formula  symmetry  theory  reflectivity for light of wavelength 450 nm [%]  reflectivity for light of wavelength 550 nm [%]  reflectivity for light of wavelength 633 nm [%]  reflectivity for light of wavelength 650 nm [%]
Ca2Ni3ZnP4  P-4m2  r²SCAN  33  33  42  44
CoPdTe4  C2/m  r²SCAN+rVV10  58  61  62  61
Hf2MoC3  P-3m1  r²SCAN  40  45  46  48
YIr2CuB  P4/mmm  r²SCAN  48  49  48  48
Mg4Sn5  I4/mmm  r²SCAN  83  80  79  80
RuPd2Pt2  R-3m  r²SCAN  72  75  79  79
SrCuIn4  Cmcm  r²SCAN  69  72  74  74
Ni4CdP3  Imm2  r²SCAN  49  54  55  56